Q: What does PBEsol give for rhombohedral Ni3N (R-3c, No. 167)?
A: The net spin moment is 0.0 Bohr magnetons per atom.

Q: What does r²SCAN give for Cu2Ge2Te3 (R-3m)?
A: The volumetric mass density is 6.65 g/cm^3, the decomposition energy ΔEd (compound minus competing phases) is 138 meV per atom and the cohesive energy per atom is 3.17 eV atom⁻¹.